compound  symmetry  system  method  calculated energy band gap [eV]
La2 Mg1 O6 Sn1(11$\bar{2}$0) surface  R$\bar{3}$, No. 148  8.5 Å thick film  hybrid DFT (HSE06)  4.3
V1 W3  Immm, No. 71  -  HSEsol  0.0